- monoclinic hafnium oxide, indium substitutional on hafnium adjacent to an oxygen vacancy, charge -2, spin 1/2, on the O site with 3 Hf at a mean 2.08 Å, about C1 symmetry, nucleus: Hf with 7 O at 2.08 to 2.23 Å, 3.33 Å from the atom with the most spin: HSE06 (remark: hardly checked against measurements for such a metal; the orbital term is left out, and may be large; the isotropic part lacks core polarization) principal component of A(¹⁷⁷Hf) with the smallest absolute value -6.21 MHz, intermediate-magnitude principal value of the ¹⁷⁷Hf hyperfine tensor -15.3 MHz, ¹⁷⁷Hf principal hyperfine coupling constant (largest in magnitude) -16.9 MHz
- hafnon (hafnium silicate), oxygen vacancy adjacent to the hydrogen interstitial, charge 0, spin 1/2, about Cs symmetry, nucleus: Hf with 7 O at 2.12 to 2.25 Å, with the most spin: HSE06 (remark: hardly checked against measurements for such a metal; this charge is never the stable one; the orbital term is left out, and may be large; the isotropic part lacks core polarization) principal component of A(¹⁷⁷Hf) with the smallest absolute value 48.9 MHz, intermediate-magnitude principal value of the ¹⁷⁷Hf hyperfine tensor 63.5 MHz, ¹⁷⁷Hf principal hyperfine coupling constant (largest in magnitude) 85.7 MHz
- monoclinic HfZrO4 (HZO) (Pc, monoclinic), carbon substitutional on oxygen adjacent to an oxygen vacancy, polar orthorhombic phase, Hf and Zr in alternate (001) planes, charge +3, spin 1/2, on the O site with 1 Hf and 2 Zr at a mean 2.11 Å and the O site with 2 Hf and 1 Zr at a mean 2.11 Å, about C1 symmetry, nucleus: Hf with 5 O at 2.05 to 2.11 Å and 1 C at 2.19 Å, 2.19 Å from the atom with the most spin: HSE06 (remark: the isotropic part lacks core polarization) principal component of A(¹⁷⁷Hf) with the smallest absolute value 108 MHz, intermediate-magnitude principal value of the ¹⁷⁷Hf hyperfine tensor 110 MHz, ¹⁷⁷Hf principal hyperfine coupling constant (largest in magnitude) 152 MHz